rev-vdW-DF2 gives NbS₂F₂ in No. 2 (remark: doubtful) a CBM effective mass of 2.14 m_0.
vdW-DF2 gives Sr₂Al₂Si₂P₃N₃ in No. 1 a CBM effective mass of 0.40 m_0.
HSE06 hybrid DFT predicts that Cs₂Sn₂Br₃Cl₂I in No. 38 has a CBM effective mass of 0.22 m_0.
AM05 gives MgZnSn₂Se₃Te in No. 8 a CBM effective mass of 0.25 m_0.
AM05 predicts that BNbO₄ in No. 82 (remark: doubtful) has a CBM effective mass of 2.51 m_0.
SG4 predicts that BaSrB₂Se₅ in No. 1 (remark: doubtful) has a CBM effective mass of 1.24 m_0.
OFR2 predicts that MgZnPb2Br8 in C2/m has a CBM effective mass of 0.60 m_0.
r2SCAN meta-GGA gives CdZnSi₂SbP₃ in No. 1 a CBM effective mass of 0.30 m_0.
r2SCAN meta-GGA predicts that KLiBe2Sb2 in P-3m1 has a CBM effective mass of 0.38 m_0.
r2SCAN meta-GGA predicts that Mg3PI3 in Pm has a CBM effective mass of 0.25 m_0.
r2SCAN meta-GGA predicts that MgCdSnS3 in P3m1 has a CBM effective mass of 0.29 m_0.
DFT (PBEsol) gives Ba₄Tl₃InBi₄ in No. 8 (remark: doubtful) a CBM effective mass of 0.24 m_0.
DFT (PBEsol) gives K₃Ag₃P₂ in No. 166 a CBM effective mass of 0.28 m_0.
rVV10 gives Sn₄SiS₄Se₆ in No. 156 (remark: doubtful: the gap is so narrow that the bands may be inverted) a CBM effective mass of 0.50 m_0.
DFT-LDA gives Mg3ZnO2S2 in Pmm2 a CBM effective mass of 0.30 m_0.
r2SCAN meta-GGA predicts that BaSr₂O₃ in No. 63 has a CBM effective mass of 0.75 m_0.
DFT (PBEsol) gives HgBe₃STe₃ in No. 38 a CBM effective mass of 0.12 m_0.
r2SCAN meta-GGA gives Au₂MgSiTe₄ in No. 82 a CBM effective mass of 0.06 m_0.
r2SCAN meta-GGA predicts that Lu₇InO₁₂ in No. 6 has a CBM effective mass of 0.65 m_0.
r2SCAN meta-GGA predicts that ScMoN3 in Cmcm has a CBM effective mass of 0.76 m_0.
DFT-LDA predicts that GaAlSe2 in P-6m2 has a CBM effective mass of 0.56 m_0.
DFT (PBEsol) gives Be2Zn4Se4STe in P1 a CBM effective mass of 0.18 m_0.
r²SCAN+rVV10 gives MgPb₂SnTeS₃ in No. 6 (remark: doubtful: the gap is so narrow that the bands may be inverted) a CBM effective mass of 0.20 m_0.
rSCAN predicts that Sr4CaS5 in I4/mmm (remark: doubtful) has a CBM effective mass of 0.42 m_0.
r2SCAN meta-GGA gives Mg2AgAlTe4 in I-42m a CBM effective mass of 0.17 m_0.
LAK predicts that CsScSe₂ in No. 166 has a CBM effective mass of 0.55 m_0.
DFT (PBEsol) predicts that NaLiIn2Se4 in I-4 has a CBM effective mass of 0.21 m_0.
DFT (PBEsol) predicts that Ba₆ZrSe₂S₆ in No. 225 has a CBM effective mass of 0.55 m_0.
r2SCAN meta-GGA gives ZnMoO₄ in No. 15 a CBM effective mass of 1.79 m_0.
r2SCAN meta-GGA predicts that Pb₈SSe₆Te in No. 65 (remark: doubtful) has a CBM effective mass of 0.15 m_0.
AM05 gives Cs2SiCl5I in I4mm a CBM effective mass of 0.63 m_0.
mBJ predicts that Ba₂TiPtO₆ in No. 225 (remark: doubtful) has a CBM effective mass of 0.35 m_0.